Al2GaInN4 (I-4, #82) by GGA-PBE => a-axis length 4.606 Å, unit cell dimension c 9.126 Å
WSiGe (Pmmn, #59), (0 1 0) face, 8.1 Å thick layer by GGA-PBEsol => density of states within about 0.2 eV of the Fermi energy 0.715 states/eV per atom
SiGe (Pmma, #51), neutral Ge-on-Si antisite defect, +3% biaxial strain in the (010) plane (cubic {110}), 32-atom supercell by GGA-PBEsol => average outward relaxation of the first-neighbor shell around the defect 0.041 Å, max. displacement of host atoms 0.043 Å
Zn4Si3GeN8 (P1) by PET-MAD-S 1.6 (machine-learned potential) => GH 90.21 GPa, VRH Young's modulus 231.6 GPa, highest Gamma-point phonon wavenumber of the calculated cell 894.1 1/cm, ΔH_mix relative to ZnGeN2 (P21/c) and ZnSiN2 (P21/c) 3.391 meV/atom, νH 0.284, longitudinal sound velocity vl (polycrystalline) 7.758 km/s
SnP (I4mm, #107) by GGA-PBE => density of states within about 0.2 eV of the Fermi energy 0.263 states/eV per atom, Fermi velocity averaged over the Fermi surface 12.97 10⁵ m/s
NiPd (R-3m, #166), (10-10) face, 6.1 Å thick layer by PW91 => work function 4.85 eV
ZrHfS4 (C2/m, #12) by r²SCAN+D3(BJ) => a-axis length 13.30 Å, unit cell dimension b 3.644 Å, unit cell dimension c 12.63 Å, theoretical density 4.909 g/cm3, average nearest-neighbor distance 2.542 Å, cell angle beta (conventional cell) 118.3 deg
tetragonal ZrO2, neutral O monovacancy, 24-atom supercell by HSE03 => calculated maximum bandgap in the neighbourhood of the Fermi energy 3.495 eV, calculated HOMO-LUMO energy gap ΔEHL 1.739 eV; vs experiment: undoped ZrO2 (tetragonal, P42/nmc): band gap = 5.8 eV
Ru, (10-10) slab, approximately 7 Å thick, with Pt on the outermost Ru sites by GGA-PBE => calculated VBM–CBM gap 0.00 eV
4Hc-TaSe2, 2D sheet, 4 layers thick by PBE+D3(BJ) => energy of cleavage 0.57 J/m²
Nb3AsP2 (Imm2), (010) surface, 15.2 Å film by AM05 => density of states within about 0.2 eV of the Fermi energy 0.485 states/eV per atom
TiCo2Al2 (I4mm), (110) surface, 4.0 Å film by GGA-PBEsol => work function 4.49 eV